Calculated properties

A neutral germanium-site vacancy (VGe) (site 2 of 15) in Ge₁₅Si in Pm (32-atom supercell, Ge-rich conditions) was studied in PET-MAD-S 1.6 (machine-learned potential), where its energy of formation equals 2.57 eV.
Within PET-MAD-S 1.6+D3(BJ) (machine-learned potential), a 2D slab of Bi₄Te₅S is found to have a formation enthalpy of -0.24 eV atom⁻¹.
Within PBEsol, gallium-site mercury (HgGa) (site 3 of 3) in Ga₃AlN₃P in P3m1 (1 of 12 replaced) is found to have a density of states N(E) averaged over approximately EF ± 0.4 eV of 0.069 states/eV per atom.
Within PBEsol, In₄AlP₅(11-20) surface in R3m (8.2-Å-thick slab) is found to have an E_vac − E_VBM of 5.35 eV.
InGaS₃(10-10) surface in R32 (7.4-Å-thick slab) was studied in PET-MAD-S 1.6 (machine-learned potential), where its E_surf equals 0.04 J/m².
The (0001) surface of α-quartz SiO2 in P3221 (10.9 Å film) was studied in r²SCAN, where its EA equals 4.24 eV. Measurements on SiO2 (amorphous) find an electron affinity of 0.9 eV (300 K, approximate).
Nitrogen-site carbon (CN) in TaNbN₂ in P-6 (C doping level: 16.7%) was studied in PBEsol, where its cell parameter a equals 5.203 angstrom, its unit-cell parameter c equals 5.799 angstrom, its avg. dopant–NN distance (5 neighbors) equals 2.142 angstrom and its volume change per atom equals 0.985 %.
Within HSE06, a neutral Al-on-Se antisite in Al2SeS in P-6m2 (32-atom cell) (remark: doubtful) is found to have a total spin moment per cell of 1 μB.
beta-NaFeO2-type magnesium silicon nitride(100) surface (10.6-Å-thick slab) was studied in SevenNet-l3i5 (machine-learned potential), where its E_surf equals 1.90 J/m².
Within PBEsol, the (100) surface of Co2NiSi6 in I4/mmm (3.8 Å film) is found to have an electron work function of 4.81 eV.
Ta₂V₃CN₄(110) surface in I4/mmm (6.3-Å-thick slab) was studied in PBEsol, where its electron work function equals 3.42 eV.
A neutral titanium-site vacancy (VTi) in NiTi₂ in Fm-3m (supercell of 24 atoms) was studied in PBEsol, where its average outward breathing displacement of the defect's nearest neighbours equals 0.110 angstrom and its maximum change in position of a host atom equals 0.189 angstrom.